{"formula": "SnNi₆Cr", "sg": "P4/mmm, No. 123", "case": "ε = +2% along [001], all other strain components zero", "xc": "DFT (PBEsol)", "density of states N(E) averaged over approximately EF ± 0.2 eV [states/eV per atom]": 0.940, "electron spin polarization in an energy window around EF [%]": 61.36, "largest on-site spin moment [μ_B]": 1.740, "MAE (positive for easy axis) [meV atom⁻¹]": 0.010, "MAE per unit volume (positive for easy-axis anisotropy) [MJ/m³]": 0.135, "M_orb for the most magnetic atomic species [μ_B]": 0.006}
{"formula": "CoMo₇", "sg": "R3̄m, No. 166", "xc": "DFT (PBEsol)", "remark": "not the ground state", "density of states N(E) averaged over approximately EF ± 0.2 eV [states/eV per atom]": 0.943, "electron spin polarization in an energy window around EF [%]": -3.15, "arithmetic mean of the Voigt and Reuss shear moduli [GPa]": 101.7, "Young's modulus E in the Hill approximation [GPa]": 270.7, "elastic stiffness coefficient c11 [GPa]": 409.0, "elastic stiffness coefficient c12 [GPa]": 205.8}
{"formula": "PdRhTi₆", "sg": "Pm3̄, No. 200", "xc": "DFT (PBEsol)", "density of states N(E) averaged over approximately EF ± 0.2 eV [states/eV per atom]": 1.418}
{"formula": "Sn₂Co₄Mo₃", "sg": "P3̄m1, No. 164", "case": "strained +2.25% in shear between [11̄00] and [0001]", "xc": "HISS", "density of states N(E) averaged over approximately EF ± 0.2 eV [states/eV per atom]": 0.331, "electron spin polarization in an energy window around EF [%]": 20.86, "largest on-site spin moment [μ_B]": 1.831}